Simulation summary

O8 Pb1 Ru3 (space group Cmmm, No. 65) was studied in LDA, where its formation energy equals -1.36 eV/atom.
Cr3BTeO9 (space group P63) was studied in PBE+U, where its formation energy equals -2.17 eV/atom.
Within PBE, Co1 Mo2 Ru1 Si2 (space group Pmmm, No. 47) is found to have a formation energy of -0.01 eV/atom.
Within LDA, Ce1 O2 (space group I4₁/amd, No. 141) is found to have a formation energy of -3.58 eV/atom. In the lab, Ce1 O2 (fluorite, Fm-3m) shows a formation enthalpy of -1089 kJ/mol (298 K).
Al3 O6 Sc1 (space group R3, No. 146) was studied in r2SCAN, where its formation energy equals -3.45 eV/atom.
Within PBEsol, Pt3 S2 Se3 Te1 (space group R3, No. 146) is found to have a formation energy of -0.39 eV/atom.
Ge1 O6 Ti2 (space group C222, No. 21) was studied in optB88-vdW (remark: doubtful: it includes the strain energy of another functional's geometry), where its formation energy equals -2.68 eV/atom.
Al1 As1 In3 Sb3 (space group Pm, No. 6) was studied in PBE, where its formation energy equals -0.13 eV/atom.
Within SevenNet-0+D3(BJ) (machine-learned potential), Ce3 O8 Zr1 (space group P4/mmm, No. 123) (started as P4/mmm) is found to have a formation energy of -3.49 eV/atom.
H3 Mn1 Sn1 (space group Cmcm, No. 63) was studied in WC (remark: doubtful: it includes the strain energy of another functional's geometry), where its formation energy equals 0.15 eV/atom.
Dy3 Fe1 Ga1 S7 (space group P6₃, No. 173) was studied in PBE, where its formation energy equals -1.76 eV/atom.
Within PBE, rock-salt HgS (space group Fm-3m) (remark: doubtful: it includes the strain energy of another functional's geometry) is found to have a formation energy of 0.00 eV/atom. As measured, HgS (cinnabar (red), P3121) has a formation enthalpy of -13.9 kcal/mol.
Within LDA, ordered W₀.₅Mo₀.₅Te₂ (space group P6̄m2, No. 187) is found to have a formation energy of -0.22 eV/atom.
Mg4 S1 Se1 Te2 (space group Pm, No. 6) was studied in PET-OMat-S+D3(BJ) (machine-learned potential), where its formation energy equals -1.05 eV/atom.
C2 Si1 Ta1 (space group Pm, No. 6) was studied in LDA, where its formation energy equals 0.06 eV/atom.
Co1 Ru1 Si6 V1 (space group P3m1, No. 156) was studied in PBE, where its formation energy equals -0.27 eV/atom.